DFT results

| Crystal | Space group | Case | Theory | Near-Fermi-level density of states (DOS, window half-width ≈ 0.2 eV) [states/eV per atom] | Spin polarisation of the electronic states near the Fermi level [%] | Highest spin magnetic moment among all atomic sites [μB] | measured |
|---|---|---|---|---|---|---|---|
| cubic GaMn3N | Pm-3m, no. 221 | under biaxial strain of +1.5% in the (001) plane | DFT-r2SCAN | 0.591 | -42.45 | 2.967 | unstrained GaMn3N (cubic, Pm-3m): ordered moment = 2.34 μB (for Mn, 4.2 K) |